{"formula": "LaCu3", "sg": "Cmcm", "case": "(010) surface plane, slab: large", "xc": "RPBE", "sulfur adsorption energy calculated with the RPBE functional [eV]": -2.448}